Computed values

Compound & Symmetry & Method & Calculated band gap [eV] \\
\hline
KNa2VO4 & I-42m, No. 121 & r2SCAN+rVV10 & 4.30 \\